crystal	system	method	remark	C_Q(¹⁷O) [MHz]
amorphous-phase InGaZnO4	O atom (bonded to 2 In, 1 Ga and 1 Zn at 1.94 to 2.31 Å), sample 1, generated by quenching, no defect introduced	r2SCAN with semicore states	such values missed their lab check; a learned potential made the glass	1.66